Computed values

According to LDA, wurtzite-phase Al0.75Sc0.25N in which 2.08% vacancies on the cation sublattice are compensated by 2.08% vacancies on the nitrogen sublattice (stress-free, one Al35Sc12N47 SQS, homogeneous ferroelectric reversal along the path through the layered-hexagonal nonpolar reference) (remark: not checked against measurements) has a switching barrier of 56.0 meV per formula unit and an energy of the reversed state relative to the start, with the dopants left in place of 2.4 meV per formula unit. At the r²SCAN on HSE06 geometries level, Hf on Al's site next to Li on Al's site in wurtzite AlN in P63mc (charge 0, spin 1/2, about C1 symmetry, nucleus: Al with 4 N at 1.87 to 1.89 Å, 1.89 Å from the atom with the most spin, the higher in isotropic coupling's size of 2 such) (remark: the isotropic part lacks core polarization) shows an isotropic ²⁷Al hyperfine coupling a of -28.8 MHz and an axial ²⁷Al hyperfine coupling b (A∥ = a + 2b) of 0.92 MHz. At the PBEsol ΔSCF on HSE06 geometries level, an O atom (bonded to 2 Si at 1.59 to 1.72 Å with an angle of 133°; 2.3 Å from the defect's centre; 1.2 Å into the amorphous SiO2 from the interface) at interstitial H (charge -1; 0.1 Å into the Si0.75Ge0.25 from the interface) in a stack of SiO2 on Si0.75Ge0.25(110) biaxially strained to the Si lattice constant (remark: atoms' shifts narrowly missed their lab check; one small model of the interface) shows a core-level O 1s binding-energy shift (relative to the mean line inside the amorphous SiO2 without the defect) of -2.16 eV, an initial-state part of the O 1s shift (relative to the mean line inside the amorphous SiO2 without the defect) of -1.07 eV and a final-state (screening) part of the O 1s shift (relative to the mean line inside the amorphous SiO2 without the defect) of -1.09 eV. At the r²SCAN (VASP) level, Cu_i at a (4,1)-type SF on the (0001) plane in hexagonal CSi in P6_3mc (polytype 4H, Zhdanov numbers along the outward normal of the Si face, net charge +1) (remark: not checked against measurements; uncertain by about 0.005 eV from the potential step across the fault) shows a segregation energy (on the lowest site near the fault's middle, negative if bound, from the side of the polar fault on which the guest's energy is lower) of 0.009 eV. At the HSE06 ΔSCF on r²SCAN+rVV10 geometries level, a C atom (in C12H30N4W; bonded to 3 H and C; 4.7 Å above the adsorbate-free surface's top heavy atom; one of 3 alike) of reacted W(NtBu)2(NMe2)2 (turned into C12H31N4OW (with OH from the slab, on Hf and O)) on hydroxylated monoclinic HfO2 (-111) facet with 2.3 terminal OH and 2.3 μ-OH groups per nm² (surface coverage 0.57 nm⁻²) (remark: its lab check passed, but had no case like this; other products may be lower) shows a core-level C 1s binding energy (from the vacuum level of the adsorbate-free surface, calibrated to one measured line) of 290.12 eV. At the r²SCAN+rVV10 level, rock-salt MgO with 1 Zr on Mg sites and 1 Mg vacancy in a 16-formula-unit supercell (lowest-energy configuration in the search, zero-stress geometry, symmetry I4/mmm) (remark: not checked against measurements) shows a share of O in the valence band edge of 0.97, a share of Zr in the conduction band edge of 0.76 and a share of O in the conduction band edge of 0.23. At the HSE level, an Au-for-Ga substitution (Au_{Ga}) in wurtzite GaN (charge -1, spin 1/2, about C3v symmetry, nucleus: Ga with 4 N at 1.95 to 1.96 Å, 5.15 Å from the atom with the most spin) shows a quadrupole coupling eQVzz/h of ⁶⁹Ga of 0.43 MHz, a net spin on the atom (in its Voronoi cell) of 0.004 electrons, a net s spin on the atom (in its PAW sphere) of 0.001 electrons and a net p spin on the atom (in its PAW sphere) of 0.002 electrons. At the r²SCAN level, interstitial In diffusion in orthorhombic Ni2Si (nickel silicide) in Pnma (lattice parameters b < a < c) shows a Bader charge of In (at the transition state) of 0.48 e, a magnetic moment of In (at the transition state) of 0 μB, a relaxation volume (at the transition state) of 32.7 Å³, a shortest In-Ni distance (at the transition state) of 2.35 Å and a shortest In-Si distance (at the transition state) of 2.49 Å. According to r²SCAN, tetragonal MgF2 (magnesium fluoride) in P4_2/mnm (rutile type, tensile loading in the [100] direction, transverse and shear stresses relaxed) (remark: on a k-mesh that may miss the band edges) has a computed band gap (at 0% tensile strain) of 8.10 eV, a computed band gap (at 1% tensile strain) of 8.09 eV, a computed band gap (at 2.5% tensile strain) of 8.07 eV, a computed band gap (at 5% tensile strain) of 8.04 eV, a computed band gap (at 7.5% tensile strain) of 7.99 eV and a computed band gap (at 10% tensile strain) of 7.91 eV. At the r²SCAN-D4/SMD//B3LYP-D4 level, the acidic hydrolysis of the Si-Si bond of Si(SiH3)2F-SiH3 (Si cluster model) by H3O⁺(aq) (3 additional explicit water molecules, 1 M etchant, associative mechanism) (remark: this method missed its lab check; no saddle was found, so a constrained structure stands in for it; probably too high, as the hydronium must stay beside the bond) shows a Gibbs energy of the first transition state relative to the separated reactants (Si-O forms, 25 °C) of 113.7 kJ/mol. At the r²SCAN+rVV10 level, a surface Al atom (bonded to 5 O, and to Br of the adsorbate; 0.1 Å below the adsorbate-free surface's top heavy atom) beside reacted HBr (split into Br (on Al) and H (on O)) on clean α-Al2O3(1-102) slab (surface coverage 0.82 nm⁻²) (remark: other products may be lower) shows a shortest bond length Al-O of 1.78 Å, a longest bond length Al-O of 2.17 Å and a bond length Al-Br (to the adsorbate) of 2.41 Å. At the r²SCAN level, Cl_O-doped cubic SrTiO3 (Pm-3m) at 1.23% O-site occupancy (6.2×10^20 cm^-3) (neutral dopants in a periodic supercell, undoped r2SCAN lattice parameters, without SOC) (remark: the same calculation in HSE06 missed its lab check; forms that distort the whole host were lower) shows a computed change in the band gap on doping (between the host-like band edges) of 0.062 eV.